Within PBEsol+DMFT, Ir$_2$Nb$_3$Zr$_3$ [Pmm2] (strained +3.38% in shear between [100] and [001]) is found to have a largest persistent d-electron local moment in the paramagnet of 0.092 μB, a maximum instantaneous local moment of a d shell of 1.739 μB and a quasiparticle mass renormalisation of 1.049.